First-principles data

## ZrAuCd2 [P4/mmm], in the ZrAuIn2 lattice
OFR2 results
D(E) averaged from about 0.2 eV below to about 0.2 eV above EF: 0.951 states/eV per atom
average vF: 4.041 10⁵ m/s

## epsilon-FeSi-type NiSi, uniaxial strain ε = +1.2% along [001]
PBEsol results
D(E) averaged from about 0.2 eV below to about 0.2 eV above EF: 0.332 states/eV per atom
E_strain: 0.635 meV/atom
uniaxial stress σ (positive in tension): 1.209 GPa

## TiTa2Nb3 [P4/mmm], +3% [110] uniaxial strain, lateral dimensions fixed
WC results
D(E) averaged from about 0.2 eV below to about 0.2 eV above EF: 1.738 states/eV per atom

## Ba3Li2Zn [P4/mmm]
LDA results
D(E) averaged from about 0.2 eV below to about 0.2 eV above EF: 1.165 states/eV per atom

## LaZnAl [Imm2], biaxial ε∥ = -2%, (001) plane
PBEsol results
D(E) averaged from about 0.2 eV below to about 0.2 eV above EF: 0.581 states/eV per atom
E_strain: 6.677 meV/atom
average in-plane stress (σxx + σyy)/2 (tensile > 0): -2.322 GPa

## TaZr2 [P6/mmm]
HSE06 results
D(E) averaged from about 0.2 eV below to about 0.2 eV above EF: 0.876 states/eV per atom
average vF: 4.323 10⁵ m/s
VRH shear modulus G: 45.73 GPa
VRH Young's modulus: 122.6 GPa
elastic constant C11: 183.9 GPa
elastic constant C12: 126.3 GPa

## CoCuGa2 [I-4m2]
r2SCAN results
D(E) averaged from about 0.2 eV below to about 0.2 eV above EF: 0.341 states/eV per atom
average vF: 5.226 10⁵ m/s

## SiSe2F5 [C2/m], shear strain of +2.25% between the [100] and [010] directions
LDA results
D(E) averaged from about 0.2 eV below to about 0.2 eV above EF: 0.126 states/eV per atom

## CaLaAuCu [F-43m]
r2SCAN results
D(E) averaged from about 0.2 eV below to about 0.2 eV above EF: 0.677 states/eV per atom
average vF: 4.859 10⁵ m/s
Drude plasma energy ħω_p averaged over directions: 4.589 eV
ρ × λ (directional average): 12.69 10⁻¹⁶ Ω m²

## Nb5Mo [Cmmm], -1.2% uniaxial strain along [010]
PBEsol results
D(E) averaged from about 0.2 eV below to about 0.2 eV above EF: 1.222 states/eV per atom
E_strain: 0.485 meV/atom
uniaxial stress σ (positive in tension): -0.599 GPa

## SrMgCu2Ag2 [P-3m1]
r2SCAN+SOC results
D(E) averaged from about 0.2 eV below to about 0.2 eV above EF: 0.389 states/eV per atom

## Mg2Rh2P [P4/mbm]
HSE06 results
D(E) averaged from about 0.2 eV below to about 0.2 eV above EF: 0.341 states/eV per atom

## ScTiPd2 [P4/mmm]
rev-vdW-DF2+SOC results
D(E) averaged from about 0.2 eV below to about 0.2 eV above EF: 1.222 states/eV per atom

## NbAu4 [I4/m], -0.8% uniaxial strain along [001]
PBEsol results
D(E) averaged from about 0.2 eV below to about 0.2 eV above EF: 0.949 states/eV per atom
E_strain: 0.240 meV/atom
uniaxial stress σ (positive in tension): -0.476 GPa

## α-ThSi2-type LaGe2 [I41/amd], +0.5% uniaxial strain along [001]
LDA+SOC results
D(E) averaged from about 0.2 eV below to about 0.2 eV above EF: 0.391 states/eV per atom

## ZrRuGa [Imma]
r2SCAN-L results
D(E) averaged from about 0.2 eV below to about 0.2 eV above EF: 0.998 states/eV per atom

## Y3Au2Si [P4/mmm]
PBEsol results
D(E) averaged from about 0.2 eV below to about 0.2 eV above EF: 0.713 states/eV per atom
Drude plasma energy ħω_p averaged over directions: 4.109 eV
unscreened plasma energy in the basal plane: 4.347 eV
Drude ħω_p (c-axis component): 3.588 eV
ρ × λ (directional average): 15.13 10⁻¹⁶ Ω m²
resistivity–mean free path product in the basal plane: 13.35 10⁻¹⁶ Ω m²

## ZrTi2NbN4 [R3m], on the lattice of ZrTi2VN4
LDA results
D(E) averaged from about 0.2 eV below to about 0.2 eV above EF: 0.372 states/eV per atom

## Ru2IrNi2Al5 [P4mm], uniaxial strain ε = +3% along [100]
HSE06 results
D(E) averaged from about 0.2 eV below to about 0.2 eV above EF: 0.266 states/eV per atom

## YNbGe [P4/nmm]
PBEsol results
D(E) averaged from about 0.2 eV below to about 0.2 eV above EF: 1.069 states/eV per atom
Drude plasma energy ħω_p averaged over directions: 3.384 eV
unscreened plasma energy in the basal plane: 3.371 eV
Drude ħω_p (c-axis component): 3.408 eV
ρ × λ (directional average): 11.88 10⁻¹⁶ Ω m²
resistivity–mean free path product in the basal plane: 12.52 10⁻¹⁶ Ω m²

## ScGaB2N4 [Cmmm]
AM05 results
D(E) averaged from about 0.2 eV below to about 0.2 eV above EF: 0.167 states/eV per atom

## Ti3MoN4 [P-6m2]
LAK results
D(E) averaged from about 0.2 eV below to about 0.2 eV above EF: 0.589 states/eV per atom

## MgAuAl [Cmcm]
PBEsol results
D(E) averaged from about 0.2 eV below to about 0.2 eV above EF: 0.293 states/eV per atom
Drude plasma energy ħω_p averaged over directions: 6.267 eV
ρ × λ (directional average): 11.96 10⁻¹⁶ Ω m²

## Ti3Ir2Pt [P4/mmm], biaxial ε∥ = +1.2%, (001) plane
PBEsol results
D(E) averaged from about 0.2 eV below to about 0.2 eV above EF: 1.046 states/eV per atom
average in-plane stress (σxx + σyy)/2 (tensile > 0): 4.052 GPa

## Na2PbSb2 [Ibam]
r2SCAN+SOC results
D(E) averaged from about 0.2 eV below to about 0.2 eV above EF: 0.196 states/eV per atom

## In2Au2Ag [P-3m1]
HISS+SOC results
D(E) averaged from about 0.2 eV below to about 0.2 eV above EF: 0.207 states/eV per atom

## Ca2Cu2SbAs [P-6m2]
PBEsol results
D(E) averaged from about 0.2 eV below to about 0.2 eV above EF: 0.197 states/eV per atom
VRH shear modulus G: 39.91 GPa
VRH Young's modulus: 98.96 GPa
elastic constant C11: 155.7 GPa
elastic constant C12: 55.40 GPa
elastic constant C13: 32.68 GPa

## La4CuIn3 [Pmm2], uniaxial strain ε = +1% along [010]
LDA+SOC results
D(E) averaged from about 0.2 eV below to about 0.2 eV above EF: 1.045 states/eV per atom

## Sc4AsTe3 [Cmmm]
HSE06 results
D(E) averaged from about 0.2 eV below to about 0.2 eV above EF: 0.376 states/eV per atom

## WRh [Pmma], biaxial ε∥ = +1.2%, (010) plane
r2SCAN results
D(E) averaged from about 0.2 eV below to about 0.2 eV above EF: 0.723 states/eV per atom
average vF: 5.337 10⁵ m/s
E_strain: 8.582 meV/atom
average in-plane stress (σxx + σyy)/2 (tensile > 0): 7.832 GPa

## CuAl5 [P-1], on the lattice of AgAl5
r2SCAN results
D(E) averaged from about 0.2 eV below to about 0.2 eV above EF: 0.342 states/eV per atom

## LaFeNiSi2 [I-4m2]
HSE06 results
D(E) averaged from about 0.2 eV below to about 0.2 eV above EF: 0.271 states/eV per atom
VRH shear modulus G: 95.85 GPa
VRH Young's modulus: 230.1 GPa
elastic constant C11: 271.8 GPa
elastic constant C12: 68.24 GPa
elastic constant C13: 87.73 GPa